First-principles data

DFT (r2SCAN) run on BaHoNi2O6 (space group P4/mmm) (remark: 4f moments left out) finished: largest atomic magnetic moment = 0.70 Bohr magnetons, μ_0M = 0.11 T, modulus of the electron spin polarization P(E_F) = 96 %, magnetic energy difference ΔE = E_other − E_FM (lowest-energy other order) = 30 meV per magnetic atom
DFT (r2SCAN) run on Ga5Zr11 (space group Amm2) finished: largest atomic magnetic moment = 0.28 Bohr magnetons, μ_0M = 0.03 T, modulus of the electron spin polarization P(E_F) = 9 %, magnetic energy difference ΔE = E_other − E_FM (lowest-energy other order) = 5 meV per magnetic atom